Compound & Symmetry & System & Functional & Remark & Result \\
\hline
Au9InSn2 & P4/mmm & - & r2SCAN & - & volume 18.8 Å³ per atom \\
Ba6Sr5CaMg4 & C2/m & +1% biaxial strain in the (010) plane & r2SCAN & doubtful & energy relative to the unstrained cell 0.776 meV/atom \\
Co2NiGa & P4/mmm & - & LDA & - & lowest optical phonon at the zone centre (negative if imaginary) 170.6 cm⁻¹ \\
Ag5Pt4Ni & Pmmm & - & PBEsol & - & density 14.94 g/cm³; mean distance to the nearest neighbour 2.684 Å; lattice constant a 2.745 Å; lattice constant b 4.092 Å; lattice constant c 13.64 Å; mean distance from the Ag site to its 12 nearest neighbours 2.789 Å \\
Hf2CN & I41/amd & - & HSE06 & - & density of states within about 0.4 eV of the Fermi level 0.169 states/eV per atom \\
Ge4SnS4Te & R3m & - & MACE-MPA-0 (machine-learned potential) & doubtful: it relaxed to a cell whose proportions differ from the given one's by over 8% & lowest optical phonon at the zone centre (negative if imaginary) 31.88 cm⁻¹ \\
GeSeTe & - & sheet, -0.5% biaxial strain in its plane & r2SCAN & - & density of states within about 0.2 eV of the Fermi level 0.442 states/eV per atom; energy relative to the unstrained cell 0.668 meV/atom; mean in-plane stress, positive in tension -0.455 N/m \\
Ti6C5S & C2/m & at 3 GPa & CHGNet 0.3.0 (machine-learned potential) & - & volume 10.9 Å³ per atom \\